r2SCAN with HSE06 band edges predicts that antisite Mg on the Sb sublattice (Mg(Sb)) in wurtzite-derived Mg2SbN3 (remark: further charges may be stable) has a zero phonon line (hole capture at charge 0) of 1.49 eV, a relaxation energy (hole capture at charge 0) of 0.76 eV, a mean phonon energy (hole capture at charge 0) of 76 meV, a lower bound on the Huang Rhys factor (hole capture at charge 0) of 9.9, a classical barrier to nonradiative capture (hole capture at charge 0) of 0.18 eV and an emission peak if radiative (hole capture at charge 0) of 0.73 eV.

r2SCAN+rVV10 gives the (001) surface of BaSbSe2F [P-1] (ending in Se over Sb2Se) a surface energy of 0.17 J/m2.

r2SCAN+rVV10 gives a substitutionally disordered alloy of B0.625Al0.375N [#194] (remark: The cell didn't keep the structure that is given, since its atoms lie 0.38 Å (rms) from their sites, so its values are those of a distorted form) a formation energy of -1.21 eV/atom.

r2SCAN+rVV10 with HSE06 band edges gives vanadium incorporated on the Ga sublattice in AlGaBaTe4 [#125] a unpaired electrons (charge +1) of 1 and a unpaired electrons (charge 0) of 2.

DFT (r2SCAN) gives the (10-10) surface of Pt2MgCaSi2 [#164] (outermost layer half a plane of CaMg, subsurface PtSi) a work function of 3.26 eV.

r2SCAN with HSE06 band edges gives Cl incorporated on the O sublattice (Cl(O)) in wolframite-type TaGaO4 (4g (0.23, 0.11, 0.92)) a zero phonon line (hole capture at charge 0) of 4.14 eV, a relaxation energy (hole capture at charge 0) of 1.15 eV, a mean phonon energy (hole capture at charge 0) of 66 meV, a lower bound on the Huang Rhys factor (hole capture at charge 0) of 17.4, a classical barrier to nonradiative capture (hole capture at charge 0) of 1.95 eV and an emission peak if radiative (hole capture at charge 0) of 2.99 eV.

r2SCAN with HSE06 band edges predicts that Al on Hf's site in HfV2O7 [Pa-3] (remark: further charges may be stable) has a zero phonon line (electron capture at charge 0) of 3.03 eV, a relaxation energy (electron capture at charge 0) of 0.81 eV, a mean phonon energy (electron capture at charge 0) of 85 meV, a lower bound on the Huang Rhys factor (electron capture at charge 0) of 9.5, a classical barrier to nonradiative capture (electron capture at charge 0) of 1.53 eV and an emission peak if radiative (electron capture at charge 0) of 2.22 eV.

r2SCAN with HSE06 band edges gives Sb on Ge's site in Cu2CdGeSe2S2 [C2] a zero phonon line (hole capture at charge 0) of 0.79 eV, a relaxation energy (hole capture at charge 0) of 0.22 eV, a mean phonon energy (hole capture at charge 0) of 22 meV, a lower bound on the Huang Rhys factor (hole capture at charge 0) of 10.0, a classical barrier to nonradiative capture (hole capture at charge 0) of 0.36 eV and an emission peak if radiative (hole capture at charge 0) of 0.57 eV.

r2SCAN+rVV10 predicts that the (210) surface of PrNaTe2 [#227] (outermost layer Pr0.5Te0.5 (out of PrNaTe2), subsurface NaPr0.5Te1.5 (out of PrNaTe2) and PrNaTe2, from the bulk band edges) (remark: 4f levels left out) has an ionization energy of 4.36 eV.

r2SCAN+rVV10 on a learned potential's paths predicts that Cu vacancy hopping in ScCuBaTe2Se [#63] (ion charge: 1, path: the easiest) has a migration barrier of 1.06 eV.

DFT (r2SCAN) predicts that the (010) surface of CaCu2Sn2 [C2/m] (ending in CaCu2Sn2 over CaCu2Sn2) has a tensile surface stress averaged over directions of 0.7 N/m.

PBE0 gives the vacancy–H complex (V(O)–H(i)) in periclase (MgO) (remark: the atom fills the vacancy; at or just beyond a band edge in HSE06) a transition level above valence band (+1/-1) of 6.92 eV and a transition level below conduction band (+1/-1) of 0.36 eV.

DFT (r2SCAN) gives the (010) surface of Cu5Ba10O17 [#2] (outermost layer half a plane of Cu, subsurface O, Ba and O) an outer atoms move out from slab middle (Cu) of -0.61 Å.

r2SCAN with HSE06 band edges predicts that Nd incorporated on the Dy sublattice (Nd(Dy)) in monoclinic Dy2O3 [#12] (site multiplicity 4, Wyckoff letter i, coordinates 0.14, 0, 0.49) (remark: further charges may be stable) has a unpaired electrons outside 4f shells (charge +1) of 1 and a unpaired electrons outside 4f shells (charge 0) of 0.00.

DFT (r2SCAN) predicts that the (110) surface of PdGa5 [I4/mcm] (ending in half a plane of Ga over Ga) has an outer atoms move out from slab middle (Ga) of -0.34 Å.

DD-RSH-CAM predicts that antisite Hg on the Cd sublattice (Hg(Cd)) in ordered Hg0.5Cd0.5O [#12] (remark: The perfect crystal gains by a distortion that a defect or a carrier set off in another calculation, so it is probably unstable at 0 K, and these numbers are for the undistorted form) has a zero phonon line (electron capture at charge +1) of 2.08 eV, a relaxation energy (electron capture at charge +1) of 0.55 eV, a mean phonon energy (electron capture at charge +1) of 54 meV, a lower bound on the Huang Rhys factor (electron capture at charge +1) of 10.1, a classical barrier to nonradiative capture (electron capture at charge +1) of 1.07 eV and an emission peak if radiative (electron capture at charge +1) of 1.53 eV.

r2SCAN+rVV10 gives the (100) surface of Ba5P5I3 [C2/m] (ending in I over P) a work function of 4.05 eV.

r2SCAN+rVV10 with HSE06 band edges predicts that S on Si's site in SiS2 [P21/c] (in the growth that favours it most) has a formation energy with Fermi level in mid gap of 2.07 eV.

r2SCAN with HSE06 band edges predicts that a Pd vacancy (V(Pd)) in PdSeO4 [#15] (in equilibrium with the host's decomposition products) (remark: further charges may be stable) has a formation energy with Fermi level at valence band top (charge -1) of 2.83 eV and a formation energy with Fermi level at valence band top (charge -2) of 4.91 eV.

RPA+ on HSE06's orbitals gives He migration by the interstitial mechanism in TiO2 (anatase, charge 0) (remark: this method missed its lab check) a migration barrier (in all three dimensions) of 0.21 eV.

r2SCAN+rVV10 with HSE06 band edges predicts that a S vacancy (V(S)) in Ag2GeTe2S [#36] (under the most favorable growth conditions for the defect) (remark: further charges may be stable) has a formation energy with Fermi level in mid gap of 0.92 eV.

r2SCAN+rVV10 gives the (10-12) surface of CaAl2Si2-type Cd2BaAs2 [#164] (outermost layer half a plane of Ba, subsurface Cd, from the bulk band edges) an electron affinity of 2.61 eV.

DFT (r2SCAN) predicts that the (101) surface of YB [#62] (outermost layer 2 Y, subsurface Y) has an outer atoms move out from slab middle (Y) of -0.07 Å.

hybrid DFT (HSE06) gives the (110) surface of stannite SnMnCu2Se4 (outermost layer Cu2Se2, subsurface MnSnSe2, from the bulk band edges) an electron affinity of 4.93 eV.

r2SCAN with HSE06 band edges gives I incorporated on the Te sublattice (I(Te)) in frohbergite (FeTe2) (remark: further charges may be stable) a transition level above valence band (+1/0) of 1.08 eV and a transition level below conduction band (+1/0) of 0.01 eV.

r2SCAN with HSE06 band edges predicts that interstitial H (H(i)) in ScBaRbSi3O9 [#14] has a transition level above valence band (+1/-1) of 4.24 eV and a transition level below conduction band (+1/-1) of 2.27 eV.

hybrid DFT (HSE06) gives the Si–F complex (Si(Hf)–F(i)) in baddeleyite-type HfO2 (remark: some electrons of Si_Hf–F_i(-3) may be the host's own; Si_Hf–F_i can rearrange into a lower defect) a net spin moment (charge -3) of 0 μB.

r2SCAN with HSE06 band edges predicts that thulium substituting for silver in Ag2Ga2TeS3 [C2, no. 5] (at the allowed chemical potentials that minimize its formation energy) (remark: further charges may be stable) has a formation energy with Fermi level in mid gap of 1.66 eV.

DFT (r2SCAN) predicts that the (0001) surface of Pt5Pu [#191] (outermost layer 3 Pt, subsurface PuPt2) has a work function of 5.50 eV.

r2SCAN+rVV10 gives the (0001) surface of As2Te2Se [#166] (outermost layer Te, subsurface As, from the bulk band edges) an ionization energy of 4.83 eV.

DD-RSH-CAM predicts that the O self-interstitial (O(i)) in beta-Al2SrO4 [#173] (remark: further charges may be stable) has a transition level above valence band (0/-1) of 4.15 eV, a transition level below conduction band (0/-1) of 4.04 eV, a transition level above valence band (-1/-2) of 4.81 eV and a transition level below conduction band (-1/-2) of 3.37 eV.

r2SCAN with HSE06 band edges gives Cd vacancy in Cu2CdGeSeS3 [Cm] (remark: further charges may be stable) a transition level above valence band (0/-2) of 0.28 eV and a transition level below conduction band (0/-2) of 1.13 eV.